Calculated properties

Compound	Method	Energy from the start [eV]
Si(001) surface with 1 B, 2 Cl and 1 H atoms added (configuration 706150)	PBEsol	-0.60